Calculated properties

## Ca4N2ClI (11-20) surface (space group R-3m), 9.2 Å thick
DFT-HSE06 results
surface energy: 0.8 J/m²